Calculated properties

r²SCAN+rVV10 predicts that Ni(001)/Nb2O5(111) (B-type pentoxide type) (remark: this method failed a lab check: a work of adhesion's change between two substrates) has an ideal work of separation (W_sep) of 1.52 J/m^2, a metal–substrate work of adhesion W_a (not exceeding 2σ_metal) of 1.52 J/m^2 and a Young contact angle θ_Y of 119 °.